Calculated properties

| compound | space group | experiment | functional | result |
|---|---|---|---|---|
| francium lutetium selenide FrLuSe₂ | R3̄m, #166 | - | DFT-HSE06 | theoretical minimum direct band gap 2.77 eV; theoretical band gap including spin-orbit coupling 2.37 eV; theoretical min. direct gap (incl. SOC) 2.59 eV |
| ScNi5Zn7 | Imm2 | - | DFT-r2SCAN | EFG Vzz (Sc) 1.06 ×10²¹ V/m²; EFG asymmetry (Sc) 0.33; Sc quadrupolar coupling magnitude 5.64 MHz; highest zero-field quadrupole resonance frequency of the Sc nuclei 1.20 MHz |
| SrNiZn₂ intermetallic | Cmcm, #63 | - | DFT-r2SCAN | bare conduction-electron plasma energy Ep 4.62 eV; minimum unscreened plasma energy over polarizations 3.12 eV; energy of the lowest plasmon mode 10.84 eV; localized surface plasmon resonance quality factor −ε1/ε2 at 633 nm 0.61; fraction of incident sunlight absorbed by an opaque specimen 36 %; luminous transmittance of a 10 nm thick film 37 % |
| Sr6TiO8 | Fm-3m | - | DFT-r2SCAN | Bader volume averaged over Sr sites 17.3 Å3; Bader volume averaged over Ti sites 7.3 Å3; Bader volume averaged over O sites 17.1 Å3 |
| calcium zinc germanide Ca₃Zn₉Ge₂ | Immm, #71 | - | DFT-r2SCAN | volume 18.4 Å³/atom |
| SrIr₆SiSb₃ | P6̄m2, #187 | - | DFT-r2SCAN | ρλ along the worst axis 26.5 ×10⁻¹⁶ Ω m² |
| cesium lithium lead selenide CsLiPbSe₂ | C2/m, #12 | - | r2SCAN+rVV10 | theoretical min. direct gap (incl. SOC) 1.75 eV |
| Gd₃Mg₂Au₃In intermetallic | Amm2, #38 | - | DFT-r2SCAN | DOS at the Fermi level 0.63 per eV per atom |
| Sr₆AgZn₂ intermetallic | C2/m, #12 | - | DFT-r2SCAN | Bader volume averaged over Sr sites 32.3 Å3; Bader volume averaged over Ag sites 59.1 Å3; Bader volume averaged over Zn sites 48.8 Å3 |
| monoclinic sodium azide | - | NaN3 (F5_1, trigonal, R-3m): density = 1.846 g/cm³ | DFT-r2SCAN | E_above_hull 0.0 meV atom⁻¹; cohesive energy of the solid 3.99 eV/atom; mass density 1.93 g/cc |
| Mg(NH₃)₂Cl₂ (magnesium chloride diammoniate) | C2/m, #12 | - | r2SCAN+rVV10 shifted to the HSE06 gap | direct absorption edge (α = 1 μm⁻¹) 6.43 eV; theoretical onset energy in excess of the band gap Eg 0.06 eV; direct absorption edge (α = 10 μm⁻¹) 7.56 eV; 589 nm absorption coefficient due to k-conserving transitions 0.00 per μm; ideal solar cell efficiency η (thickness L = 0.5 μm, direct absorption) 0.0 % |
| Mg₂ZrGa intermetallic | P4/mmm, #123 | - | DFT-r2SCAN | real dielectric function ε1(633 nm) 1.8; dielectric loss factor ε″ at 633 nm wavelength 16 |
| AgGaSn3 | C2/m | - | DFT-r2SCAN | N_4d(EF) of Ag in states/(eV·Ag atom) 0.079; N_4s(EF) of Ga in states/(eV·Ga atom) 0.078; N_4p(EF) of Ga in states/(eV·Ga atom) 0.29; N_5s(EF) of Sn in states/(eV·Sn atom) 0.076; N_5p(EF) of Sn in states/(eV·Sn atom) 0.33 |
| C₂₂H₂₂N₂O₆ | P1̄, #2 | - | r2SCAN+rVV10 | E_above_hull 155 meV atom⁻¹; cohesive energy of the solid 5.06 eV/atom; mass density 1.47 g/cc |
| MnFe₂(PO₄)₂·2H₂O | P1̄, #2 | - | r2SCAN+U | Curie–Weiss temperature -1.5 K |
| MgPtAg₂ intermetallic | P4/mmm, #123 | - | DFT-r2SCAN | ρλ along the worst axis 16.8 ×10⁻¹⁶ Ω m² |